DFT results

At the r²SCAN+rVV10 level, rhombohedral Al4Te2SeS (space group No. 160) shows an energy of formation of -0.63 eV/atom. At the GLLB-SC level, orthorhombic MgHfTiO5 (space group No. 36) (+2.4% biaxial strain in the (001) plane, other dimensions held) shows a calculated band gap of 5.27 eV. According to PBEsol, orthorhombic CuCoPtPd (space group No. 47) has a density of 13.50 g/cm³, a mean distance to the nearest neighbour of 2.595 Å, a lattice constant a of 3.529 Å, a lattice constant b of 3.806 Å, a lattice constant c of 3.881 Å and a mean distance from the Cu site to its 12 nearest neighbours of 2.645 Å. According to r²SCAN+SOC, trigonal MnBi2O6 (space group No. 162) (on the lattice of MgBi2O6) has a calculated band gap of 0.00 eV. According to HSE06, MoNi2Ag (space group P4/mmm) (remark: doubtful: it includes the strain energy of another functional's geometry) has an energy of formation of 0.22 eV/atom. At the HSE06+BSE level, monoclinic Ba2LaNbO6 (space group No. 12) (+3% uniaxial strain along [010], other dimensions held) (remark: doubtful) shows a binding energy of the lowest direct exciton of 0.632 eV and a refractive index at 589 nm with excitons of 2.232. According to vdW-DF-cx, trigonal TiPt2S2Se4 (space group No. 164) (-2% biaxial strain in the (0001) plane) has a density of states within about 0.2 eV of the Fermi level of 0.268 states/eV per atom, an energy relative to the unstrained cell of 7.493 meV/atom and a mean in-plane stress, positive in tension of -2.940 GPa. At the r²SCAN level, cubic LiVRuSi (space group No. 216) shows an energy of formation of -0.53 eV/atom.